Ti5SiN8 in F-43m, -1% biaxial strain in the (001) plane by PBE -> directionally averaged hole effective mass (harmonic mean) 0.609 m0, elastic strain energy 2.716 meV atom⁻¹, average in-plane stress (σ$_{xx}$ + σ$_{yy}$)/2 (tensile > 0) -4.016 GPa
CuMnO$_{2}$ in P$\bar{1}$, at 5 GPa by LDA+U (remark: doubtful) -> directionally averaged hole effective mass (harmonic mean) 2.085 m0
InGa$_{2}$AlO$_{6}$ in R3 by PBE -> directionally averaged hole effective mass (harmonic mean) 1.652 m0
TiSi$_{2}$C$_{3}$ in P3m1 by PBEsol (remark: doubtful) -> directionally averaged hole effective mass (harmonic mean) 0.755 m0
SiO2 in P6222 by GLLB-SC (remark: doubtful) -> directionally averaged hole effective mass (harmonic mean) 2.593 m0
Li7TaO6 in R3 by r2SCAN -> directionally averaged hole effective mass (harmonic mean) 1.171 m0
MgCd$_{2}$Se$_{3}$ in P2$_{1}$, +1% uniaxial strain along [010], other dimensions held by vdW-DF -> directionally averaged hole effective mass (harmonic mean) 0.371 m0
Na$_{4}$Br$_{3}$Cl in Pm$\bar{3}$m, -1% biaxial strain in the (001) plane by optB88-vdW -> directionally averaged hole effective mass (harmonic mean) 1.048 m0, elastic strain energy 1.029 meV atom⁻¹, average in-plane stress (σ$_{xx}$ + σ$_{yy}$)/2 (tensile > 0) -0.586 GPa
Sr$_{3}$AlAs$_{3}$ in Cmce, -1.5% uniaxial strain along [100] by PBE -> directionally averaged hole effective mass (harmonic mean) 0.471 m0, elastic strain energy 1.417 meV atom⁻¹, stress along the uniaxial loading direction (positive for tension) -1.015 GPa
NaLiTa$_{2}$O$_{6}$ in R3 by LDA -> directionally averaged hole effective mass (harmonic mean) 2.323 m0
TaNbO$_{5}$ in Cm, -0.75% biaxial strain in the (001) plane by GLLB-SC -> directionally averaged hole effective mass (harmonic mean) 1.429 m0
YSc$_{2}$In$_{2}$N$_{5}$ in Imm2 by r2SCAN+D3(BJ)+SOC (remark: doubtful) -> directionally averaged hole effective mass (harmonic mean) 0.440 m0
InGa$_{3}$Se$_{3}$S in P3m1, +1% uniaxial strain along [0001] by LDA -> directionally averaged hole effective mass (harmonic mean) 0.224 m0, elastic strain energy 0.155 meV atom⁻¹, stress along the uniaxial loading direction (positive for tension) 0.321 GPa
TiPt$_{2}$S$_{2}$Se$_{4}$, atomically thin sheet, +2% uniaxial strain along a shortest lattice vector, other dimensions held by SCAN -> directionally averaged hole effective mass (harmonic mean) 0.409 m0
pyrochlore lanthanum zirconium oxide, -2.4% uniaxial strain along [001] by SCAN -> directionally averaged hole effective mass (harmonic mean) 0.827 m0
Al$_{4}$P$_{2}$AsSb in Pmm2, -3% biaxial strain in the (010) plane, other dimensions held by r2SCAN -> directionally averaged hole effective mass (harmonic mean) 0.354 m0, elastic strain energy 25.23 meV atom⁻¹, average in-plane stress (σ$_{xx}$ + σ$_{yy}$)/2 (tensile > 0) -6.214 GPa